Computed values

When a surface Cu atom (bonded to 9 Cu, and to C of the adsorbate; 0.1 Å above the adsorbate-free surface's top heavy atom; one of 6 alike) beside the adsorbed product of the step Co(C5H5)(CO)* → Co(C5H5)* + CO* (earlier: CoCp(CO)2 dissociates at its bond to CO) on adsorbate-free Cu (111) facet (adsorbed at an areal density of 1.14/nm²) is calculated with RPBE ΔSCF on r2SCAN+rVV10 geometries (remark: its lab check passed, but had no case like this; may be in another magnetic state; the product may have lower forms), the EB(Cu 2p3/2) (EF = 0, calibrated to one experimental line) is 933.02 eV and the Cu 2p3/2 relative binding energy (substrate line set to zero) is 0.20 eV.
When the Sb_{Ge}–V_{Ge} center in Ge-I (at the measured lattice, charge -2, spin 1/2, about Cs symmetry, nucleus: Ge with 4 Ge at 2.46 to 2.52 Å, 4.46 Å from the atom with the most spin, mean of 2 alike) is calculated with HSE06 (remark: probably depends on the cell's size; the isotropic part lacks core polarization), the ⁷³Ge A-tensor principal component with the smallest absolute value is -4.02 MHz, the germanium-73 hyperfine tensor eigenvalue with the middle absolute value is -4.07 MHz and the ⁷³Ge A-tensor eigenvalue of largest magnitude is -6.45 MHz.
We ran PBE0-D3(BJ)//ωB97X-D3(BJ) on the gas-phase dissociative ionization e⁻ + AlH(SMe) → AlH + SMe⁺ (rearranged) + 2 e⁻ (remark: not checked against measurements) and found that its thermodynamic threshold energy at 0 K is 10.52 eV.
When an O atom (of a hydroxyl; neighbours Ga at 1.86 Å (which has 4 O), Ga at 1.88 Å (5 O); H at 0.994 Å; 0.99 Å from the defect) at interstitial H (charge +1; as a hydroxyl; nearest metals Ga at 2.5 Å, Ga at 2.6 Å, Ga at 2.8 Å, Ga at 2.9 Å and In at 3.1 Å) in amorphous In-Ga-O with In:Ga = 1:2 is calculated with LAK ΔSCF on r2SCAN geometries (remark: a learned potential made the glass; includes a lasting rearrangement of the glass; without the cell's charged background, about 0.2 eV higher per unit of positive charge), the O 1s core-level binding energy shift relative to the O average in the defect-free film is 1.70 eV.